Relaxed structures from a DFT study of Mn on B's site at the B core of the 30° Shockley partial in BP (F-43m)

They can include metastable forms and reference structures, such as a clean host or a free molecule. Learned potentials proposed many of the starting structures, and made any amorphous part.

The defect in the dipole's cell (B287MnP288, charge -2, net moment 4 μB), relaxed in r2SCAN:
576
Lattice="17.1489 -15.7539 0.7958 16.2748 15.7539 -0.6512 0 0 12.8304" pbc="T T T"
P 10.004 7.53 -0.244
B 11.875 8.184 -0.158
B 22.995 8.196 -0.2
P 13.769 4.905 -0.104
P 19.335 4.911 -0.082
B 15.623 5.56 -0.083
B 21.171 5.576 -0.123
P 15.606 7.524 -0.099
P 21.155 7.53 -0.136
B 17.459 8.178 -0.094
P 17.467 10.141 -0.075
P 11.889 10.16 -0.143
B 13.764 10.806 -0.085
B 19.318 10.795 -0.091
P 17.546 2.288 -0.011
B 13.818 2.941 -0.047
B 19.379 2.949 -0.034
P 13.809 12.774 -0.028
P 19.346 12.758 -0.041
B 15.682 13.43 0
P 10.323 -0.364 0.14
P 15.801 -0.334 0.088
P 21.322 -0.326 0.111
B 12.125 0.31 0.081
B 17.631 0.324 0.072
B 23.13 0.348 0.1
B 10.367 -2.339 0.241
B 21.457 -2.294 0.237
P 23.412 -5.568 0.374
B 8.581 -5.016 0.378
P 8.575 -3.099 0.371
P 25.279 -2.902 0.439
P 6.721 -5.621 0.466
B 25.286 -4.892 0.471
B 4.912 -2.342 0.571
B 27.195 -2.258 0.713
P 4.974 -0.35 0.707
B 3.183 0.329 0.776
P 32.951 -0.336 0.908
B 31.133 0.336 0.942
P 27.339 -0.28 1.049
P 3.366 2.305 0.953
B 5.268 2.944 1.032
P 5.307 4.914 1.103
B 27.593 3.027 1.218
P 27.617 4.969 1.251
B 7.19 5.544 1.258
B 9.07 8.2 1.33
P 9.144 2.235 1.428
P 25.757 2.407 1.419
P 10.962 4.894 1.424
B 23.921 5.641 1.387
P 23.917 7.57 1.387
B 11.003 2.925 1.49
B 22.129 2.974 1.519
P 16.558 4.906 1.531
P 22.098 4.936 1.474
B 12.824 5.558 1.48
B 18.402 5.563 1.521
P 12.812 7.527 1.46
P 18.385 7.523 1.507
B 14.675 8.18 1.5
B 20.229 8.179 1.479
P 14.688 10.148 1.519
P 20.232 10.134 1.495
B 16.549 10.801 1.538
P 14.764 2.285 1.582
P 20.306 2.297 1.579
B 16.605 2.943 1.581
P 16.591 12.767 1.591
B 18.447 13.426 1.588
P 14.964 -13.434 1.74
B 16.822 -12.773 1.738
P 7.662 -0.54 1.69
P 13.035 -0.342 1.712
P 18.555 -0.332 1.696
P 24.053 -0.281 1.723
B 9.376 0.29 1.719
B 14.864 0.321 1.683
B 20.37 0.33 1.679
P 16.867 -10.809 1.801
B 18.728 -10.158 1.823
B 13.185 -10.138 1.847
B 15.036 -7.531 1.844
P 15.021 -5.571 1.836
B 16.865 -4.917 1.83
P 11.29 -2.975 1.847
P 16.821 -2.954 1.786
B 13.117 -2.305 1.792
B 18.661 -2.297 1.788
P 13.191 -8.184 1.869
P 18.745 -8.191 1.851
B 20.607 -7.542 1.895
P 20.599 -5.571 1.882
B 11.323 -4.934 1.886
B 22.459 -4.911 1.943
P 22.423 -2.938 1.884
B 24.275 -2.243 1.949
P 24.353 -8.221 2.035
B 9.499 -7.557 1.965
P 9.493 -5.618 1.972
B 7.649 -2.433 1.976
B 25.746 0.541 1.981
P 26.231 -5.567 2.107
B 5.798 -4.973 2.094
P 5.811 -3.029 2.129
B 28.112 -4.926 2.245
P 28.148 -2.952 2.304
B 6.019 0.294 2.307
B 30.051 -2.315 2.379
P 2.267 -0.341 2.36
B 0.451 0.33 2.397
P 30.237 -0.334 2.532
B 28.456 0.338 2.591
P 6.216 2.255 2.633
P 28.511 2.333 2.759
B 8.134 2.865 2.94
P 8.134 4.864 2.904
B 26.698 5.622 2.877
B 24.834 3.126 2.982
P 24.835 5.029 2.972
B 10.007 5.542 2.994
P 10.006 7.529 2.963
B 11.876 8.184 3.049
B 22.995 8.202 3.013
P 11.964 2.271 3.141
P 23.051 2.339 3.126
P 13.768 4.904 3.105
P 19.334 4.914 3.127
B 15.621 5.56 3.125
B 21.17 5.58 3.085
P 15.606 7.525 3.109
P 21.155 7.535 3.073
B 17.46 8.179 3.114
P 17.469 10.143 3.132
P 11.892 10.161 3.064
B 13.766 10.805 3.124
B 19.321 10.798 3.116
P 17.544 2.29 3.199
B 13.814 2.939 3.163
B 19.376 2.952 3.176
P 13.812 12.772 3.183
P 19.357 12.762 3.165
B 15.684 13.429 3.211
P 17.729 -13.439 3.328
P 15.802 -0.333 3.3
P 21.294 -0.318 3.305
B 12.085 0.31 3.304
B 17.626 0.325 3.286
B 23.081 0.355 3.261
B 14.073 -12.761 3.371
B 19.602 -12.779 3.359
P 14.102 -10.8 3.43
P 19.652 -10.814 3.427
B 15.952 -10.149 3.416
P 15.962 -8.186 3.443
P 17.802 -5.57 3.442
B 14.092 -4.918 3.44
P 14.051 -2.958 3.399
P 19.61 -2.952 3.416
B 15.885 -2.298 3.378
B 21.454 -2.283 3.442
P 10.253 -0.364 3.364
B 21.527 -10.171 3.491
P 10.427 -8.195 3.545
P 21.546 -8.196 3.514
B 12.267 -7.533 3.485
B 17.815 -7.534 3.451
P 12.254 -5.579 3.479
B 19.654 -4.917 3.466
B 10.355 -2.326 3.453
B 23.418 -7.545 3.606
P 23.42 -5.557 3.577
B 8.563 -4.965 3.591
P 8.545 -3.014 3.588
P 25.302 -2.877 3.622
P 6.718 -5.61 3.678
B 25.294 -4.877 3.663
B 4.934 -2.341 3.777
B 27.235 -2.268 3.904
P 5.055 -0.361 3.896
B 25.798 0.539 3.882
B 3.231 0.322 3.964
P 27.486 -0.296 4.148
P 32.954 -0.337 4.132
B 31.142 0.334 4.167
P 3.376 2.301 4.154
B 5.273 2.94 4.231
P 5.311 4.913 4.306
B 27.618 3.033 4.393
P 27.626 4.972 4.448
P 25.792 2.404 4.473
B 7.192 5.545 4.463
B 9.07 8.206 4.534
P 9.124 2.227 4.639
P 10.958 4.89 4.633
B 23.926 5.633 4.6
P 23.92 7.568 4.6
B 10.992 2.918 4.7
B 22.129 2.982 4.728
P 16.558 4.907 4.739
P 22.098 4.94 4.683
B 12.822 5.555 4.688
B 18.402 5.564 4.73
P 12.812 7.526 4.668
P 18.384 7.524 4.715
B 14.676 8.179 4.708
B 20.227 8.18 4.688
P 14.69 10.146 4.727
P 20.228 10.134 4.705
B 16.551 10.8 4.746
P 24.181 -0.263 4.791
P 14.765 2.286 4.79
P 20.309 2.301 4.788
B 16.606 2.945 4.79
P 16.595 12.765 4.798
B 18.452 13.426 4.793
B 16.825 -12.771 4.949
P 13.045 -0.342 4.91
P 18.563 -0.329 4.91
B 14.868 0.322 4.888
B 20.382 0.334 4.889
P 14.969 -13.434 4.95
P 16.869 -10.807 5.01
B 18.73 -10.154 5.031
P 15.023 -5.569 5.045
B 16.868 -4.915 5.037
P 11.293 -2.975 5.048
P 16.824 -2.952 4.995
B 13.119 -2.305 4.996
B 18.665 -2.295 4.997
B 9.288 0.281 4.957
B 13.191 -10.134 5.051
P 13.194 -8.181 5.076
P 18.748 -8.187 5.058
B 15.038 -7.528 5.051
B 20.611 -7.536 5.102
P 20.606 -5.564 5.088
B 11.324 -4.935 5.089
B 22.47 -4.899 5.146
P 22.444 -2.922 5.082
B 24.309 -2.225 5.132
P 24.354 -8.218 5.24
B 9.5 -7.558 5.164
P 9.495 -5.619 5.165
B 7.63 -2.426 5.244
P 26.232 -5.557 5.309
B 5.793 -4.973 5.307
P 5.801 -3.033 5.35
B 28.114 -4.925 5.453
P 28.153 -2.951 5.514
B 5.924 0.31 5.547
B 30.05 -2.313 5.59
P 7.631 -0.533 5.569
P 2.291 -0.341 5.555
B 0.478 0.33 5.595
P 30.198 -0.328 5.749
B 28.381 0.352 5.793
P 6.195 2.265 5.849
P 28.488 2.333 5.961
B 24.89 3.015 6.149
P 8.13 4.866 6.114
B 26.707 5.614 6.079
B 8.127 2.87 6.151
P 24.865 4.967 6.16
B 10.005 5.544 6.201
P 10.004 7.532 6.17
B 22.993 8.203 6.217
P 11.97 2.273 6.346
P 23.08 2.337 6.318
P 13.769 4.906 6.313
P 19.335 4.913 6.335
B 15.622 5.561 6.334
B 21.17 5.582 6.292
P 15.606 7.526 6.318
P 21.154 7.535 6.28
B 11.876 8.184 6.255
B 17.459 8.179 6.323
P 17.467 10.142 6.342
P 11.892 10.158 6.271
B 13.767 10.804 6.331
B 19.317 10.796 6.326
B 23.202 0.386 6.405
P 17.547 2.29 6.408
B 13.817 2.942 6.37
B 19.38 2.952 6.385
P 13.816 12.771 6.39
P 19.345 12.759 6.376
B 15.688 13.43 6.417
P 17.737 -13.439 6.534
P 15.802 -0.333 6.512
P 21.372 -0.313 6.484
B 12.124 0.311 6.499
B 17.634 0.325 6.498
B 14.063 -12.766 6.578
B 19.608 -12.78 6.563
P 14.099 -10.802 6.636
P 19.655 -10.814 6.632
B 15.951 -10.149 6.623
P 15.963 -8.185 6.65
P 17.807 -5.567 6.649
B 14.091 -4.917 6.648
P 14.05 -2.957 6.607
P 19.624 -2.945 6.62
B 15.886 -2.297 6.586
B 21.477 -2.279 6.643
P 10.322 -0.363 6.557
B 21.53 -10.173 6.697
P 21.548 -8.196 6.72
B 12.267 -7.533 6.692
B 17.817 -7.532 6.658
P 12.252 -5.578 6.687
B 19.662 -4.912 6.672
B 10.366 -2.338 6.657
P 10.426 -8.194 6.75
B 23.419 -7.543 6.811
P 23.422 -5.554 6.783
B 8.58 -5.013 6.794
P 8.575 -3.098 6.787
P 25.306 -2.871 6.828
P 6.72 -5.616 6.883
B 25.295 -4.873 6.869
B 4.911 -2.341 6.988
B 27.229 -2.269 7.114
P 4.973 -0.349 7.125
B 3.181 0.329 7.194
P 32.971 -0.336 7.325
P 27.46 -0.302 7.38
B 31.164 0.335 7.357
P 3.366 2.306 7.369
B 5.268 2.945 7.448
P 5.307 4.915 7.518
B 27.616 3.026 7.614
P 25.788 2.405 7.747
P 27.626 4.968 7.658
B 7.189 5.546 7.671
B 9.068 8.207 7.742
P 9.143 2.235 7.843
P 10.961 4.896 7.839
B 23.935 5.625 7.783
P 23.924 7.561 7.792
B 25.841 0.514 7.914
B 11.001 2.926 7.906
B 22.145 2.98 7.927
P 16.559 4.907 7.947
P 22.107 4.938 7.884
B 12.823 5.559 7.896
B 18.404 5.563 7.938
P 12.811 7.53 7.877
P 18.385 7.523 7.924
B 14.674 8.182 7.917
B 20.23 8.179 7.896
P 14.686 10.149 7.938
P 20.232 10.133 7.912
P 24.14 -0.302 8.039
P 14.765 2.286 7.998
P 20.325 2.299 7.991
B 16.608 2.944 7.998
B 16.548 10.802 7.956
P 16.59 12.768 8.011
B 18.446 13.426 8.006
P 7.66 -0.539 8.109
P 13.035 -0.342 8.129
P 18.596 -0.329 8.11
B 9.374 0.291 8.135
B 14.864 0.322 8.102
B 20.438 0.335 8.089
P 14.97 -13.433 8.155
B 16.825 -12.771 8.154
P 16.87 -10.807 8.216
B 18.731 -10.156 8.238
B 16.871 -4.913 8.244
P 16.831 -2.95 8.2
B 13.117 -2.305 8.207
B 18.676 -2.293 8.203
B 13.191 -10.136 8.259
P 13.194 -8.182 8.283
P 18.747 -8.189 8.265
B 15.039 -7.528 8.258
B 20.611 -7.539 8.309
P 15.025 -5.568 8.251
P 20.606 -5.568 8.295
B 11.324 -4.934 8.3
P 11.29 -2.975 8.262
P 22.442 -2.936 8.292
P 24.352 -8.218 8.448
B 9.502 -7.558 8.378
P 9.494 -5.619 8.386
B 22.468 -4.909 8.355
B 7.648 -2.433 8.393
B 24.304 -2.252 8.355
P 26.228 -5.556 8.519
B 5.798 -4.974 8.512
P 5.811 -3.029 8.547
B 28.113 -4.928 8.658
P 28.152 -2.959 8.719
B 6.018 0.294 8.724
B 30.055 -2.313 8.795
P 2.265 -0.34 8.782
B 0.448 0.33 8.821
P 30.257 -0.333 8.941
B 28.475 0.333 8.977
P 6.215 2.256 9.048
P 28.503 2.328 9.174
P 8.133 4.865 9.319
B 26.706 5.619 9.287
B 8.133 2.866 9.355
B 24.863 3.098 9.381
P 24.849 5.011 9.368
B 10.005 5.545 9.409
P 10.003 7.533 9.379
B 23.001 8.189 9.425
P 23.069 2.349 9.539
P 13.767 4.905 9.52
P 19.34 4.911 9.541
B 15.622 5.561 9.541
B 21.178 5.575 9.499
P 15.606 7.525 9.525
P 21.159 7.53 9.487
B 11.873 8.188 9.466
B 17.46 8.179 9.53
P 17.469 10.143 9.549
P 11.886 10.165 9.484
B 13.761 10.808 9.543
B 19.321 10.797 9.532
P 11.964 2.272 9.556
P 17.553 2.289 9.613
B 13.814 2.94 9.578
B 19.388 2.949 9.59
P 13.804 12.776 9.603
P 19.356 12.762 9.582
B 15.678 13.431 9.631
P 17.726 -13.44 9.746
P 15.814 -0.333 9.712
P 21.384 -0.324 9.72
B 12.084 0.31 9.719
B 17.647 0.325 9.696
B 23.195 0.368 9.691
B 14.066 -12.76 9.786
B 19.6 -12.78 9.775
P 14.101 -10.797 9.845
P 19.65 -10.816 9.843
B 15.952 -10.148 9.83
P 14.054 -2.957 9.813
P 19.624 -2.949 9.83
B 15.89 -2.297 9.791
P 10.252 -0.365 9.779
B 21.525 -10.173 9.906
P 15.963 -8.184 9.857
P 21.544 -8.199 9.929
B 12.27 -7.532 9.899
B 17.817 -7.534 9.865
P 12.256 -5.579 9.893
P 17.806 -5.568 9.856
B 14.094 -4.917 9.855
B 19.661 -4.917 9.88
B 10.355 -2.327 9.868
B 21.482 -2.294 9.861
P 10.429 -8.197 9.957
B 23.415 -7.548 10.02
P 23.414 -5.564 9.995
B 8.564 -4.969 10.006
P 8.545 -3.017 10.003
Mn 25.441 0.547 9.98
P 6.721 -5.618 10.092
B 25.285 -4.882 10.084
P 25.291 -2.885 10.058
B 4.933 -2.342 10.194
B 27.228 -2.284 10.313
P 5.053 -0.361 10.314
B 3.229 0.321 10.382
P 27.46 -0.321 10.501
P 32.937 -0.336 10.558
B 31.116 0.334 10.596
P 3.374 2.3 10.57
B 5.272 2.94 10.646
P 5.309 4.912 10.722
B 27.624 3.061 10.82
P 27.638 4.988 10.865
B 7.191 5.544 10.878
P 25.786 2.539 10.989
P 10.957 4.891 11.047
B 23.936 5.608 11.016
P 23.926 7.551 11.014
B 9.067 8.205 10.952
P 9.124 2.228 11.054
B 10.992 2.918 11.114
P 22.105 4.93 11.099
B 12.821 5.556 11.103
B 18.405 5.562 11.143
P 12.81 7.527 11.084
P 18.385 7.522 11.129
B 14.674 8.179 11.123
B 20.229 8.177 11.102
P 14.688 10.147 11.143
P 20.23 10.131 11.119
P 14.767 2.285 11.202
P 20.32 2.296 11.202
B 16.609 2.943 11.202
B 22.142 2.971 11.151
P 16.56 4.906 11.153
B 16.55 10.8 11.161
P 16.592 12.766 11.214
B 18.45 13.426 11.209
P 13.046 -0.342 11.321
P 18.584 -0.332 11.315
B 14.871 0.322 11.297
B 20.417 0.33 11.301
P 14.955 -13.434 11.369
B 16.815 -12.774 11.366
P 16.863 -10.81 11.426
B 18.724 -10.16 11.447
P 16.828 -2.951 11.407
B 13.12 -2.306 11.409
B 18.671 -2.296 11.41
B 9.288 0.281 11.373
B 13.197 -10.12 11.466
P 13.199 -8.173 11.491
P 18.742 -8.195 11.474
B 15.041 -7.523 11.466
B 20.602 -7.549 11.518
P 15.026 -5.566 11.459
P 20.594 -5.583 11.505
B 11.325 -4.936 11.503
B 16.87 -4.913 11.452
P 11.294 -2.977 11.463
P 22.419 -2.973 11.512
P 24.095 -0.389 11.462
B 9.502 -7.564 11.578
P 9.495 -5.623 11.58
B 22.448 -4.932 11.567
B 24.268 -2.318 11.603
P 24.352 -8.22 11.657
P 26.224 -5.559 11.731
B 5.795 -4.978 11.72
B 7.63 -2.428 11.658
P 5.803 -3.036 11.764
B 28.103 -4.921 11.876
P 28.134 -2.943 11.938
B 30.028 -2.308 12.009
P 7.632 -0.534 11.985
P 2.285 -0.341 11.972
B 0.468 0.329 12.014
B 5.925 0.31 11.962
P 30.128 -0.321 12.176
B 28.269 0.367 12.229
P 6.196 2.265 12.264
P 28.461 2.341 12.389
P 8.13 4.866 12.529
B 26.702 5.614 12.502
B 8.127 2.87 12.566
B 24.869 3.027 12.642
P 24.853 4.973 12.615
B 10.005 5.543 12.617
P 11.97 2.272 12.76
P 23.068 2.315 12.754
P 17.732 -13.44 12.949
B 14.047 -12.768 12.999
B 19.605 -12.782 12.979
P 19.652 -10.817 13.048
B 15.946 -10.152 13.04
P 14.049 -2.957 13.021
P 19.611 -2.955 13.039
B 15.885 -2.298 12.999
P 14.092 -10.802 13.053
B 21.527 -10.177 13.113
P 15.96 -8.187 13.066
P 21.544 -8.202 13.136
B 12.266 -7.533 13.108
B 17.813 -7.537 13.074
P 12.251 -5.578 13.102
P 17.801 -5.572 13.065
B 14.091 -4.918 13.063
B 19.653 -4.921 13.089
P 10.424 -8.195 13.169
B 23.414 -7.552 13.231
